At the r2SCAN meta-GGA level, a (01-12) slab of Cs₃(B₁₂H₁₂)Br in #166 (top layer half a layer of Cs, then 2 H) shows a specific surface energy of 0.2 J m⁻². According to r2SCAN meta-GGA, a (100) slab of kappa-carbide Co₃AlC (top layer CoAl, then Co₂C) has a work function Φ of 4.7 eV. According to r²SCAN with HSE06 band edges, interstitial H in PtSnSe in #29 has a donor level (+1/0) above E_v of 0.64 eV and a donor level (+1/0) below E_c of 0.00 eV. According to r2SCAN meta-GGA, Snᵢ diffusion in Si (neutral) (remark: In r2SCAN a form with the displaced host atom further from the guest, or the host further rearranged, lies up to 0.1 eV below the lowest compact form) has an activation energy for 3D migration of 0.73 eV. At the r2SCAN meta-GGA level, the (0001) surface of hexagonal NiSe in P63/mmc (ending in half a plane of Se over Ni) shows a half the trace of the surface stress tensor (tensile positive) of 1.1 N/m. At the r²SCAN with HSE06 band edges level, substitutional Mg on the Na site in RbNa₂TmF₆ in #146 (3a site (0, 0, 0.22), most favorable growth conditions for the defect) (remark: further charges may be stable) shows a defect formation energy at the valence band maximum (q = +1) of -6.70 eV, a defect formation energy at the valence band maximum (q = 0) of 0.74 eV and a defect formation energy at the valence band maximum (q = -1) of 9.28 eV. At the r2SCAN meta-GGA level, a dilute Te solute in ScGe in #63 (remark: it replaces Ge; with a chemical potential of -0.61 eV for the replaced atom) shows a solution energy relative to the elemental solute of -0.14 eV. According to r2SCAN meta-GGA, a dilute Ca solute in La₆Pd₁₃Zn₄ in #229 (remark: it replaces La) has a solution energy referenced to the solute chemical potential at saturation of 0.03 eV and a change in volume on solute incorporation of -4.5 Å³ per solute atom. At the HSE06 hybrid DFT level, a (11-1) slab of PdSeO₄ in #15 (top layer SeO₂, then O, from the bulk band edges) shows an ionization energy of 8.2 eV. According to r²SCAN+rVV10, a random alloy of Pb₀.₆₃₃Hg₀.₃₆₇Te in #225 has a volume of 33 Å³/atom. According to r²SCAN with HSE06 band edges, P on As's site in Ti2Ir2BiAs in Pm (site 1a at 0.99 0 0.51, in the growth that favours it most) has a defect formation energy at mid-gap of 0.46 eV. According to r2SCAN meta-GGA, a (100) slab of Hf₅N₂ in #15 (top layer Hf, then N) has a vertical relaxation of surface hafnium (negative towards the centre of the slab) of -0.24 angstrom. According to r²SCAN+U on a learned potential's paths, Mn vacancy migration in pyroxmangite (MnSiO₃) (ion charge: 2, path: the easiest) has a migration energy ΔE_m of 1.02 eV. At the r²SCAN with HSE06 band edges level, Sc vacancy in K4Er3ScO8 in R-3m shows an unpaired-electron count n_unp at a net charge of -2 of 1 and an unpaired-electron count n_unp at a net charge of -3 of 0.00. At the r2SCAN meta-GGA level, a (101) slab of Cs₂WO₄ in #62 (top layer O, then O, from the bulk band edges) shows an ionization energy of 7.0 eV. According to r2SCAN meta-GGA, a (001) slab of CaMnSn in #129 (top layer Ca, then Sn, from the bulk band edges) has an EA of 2.4 eV.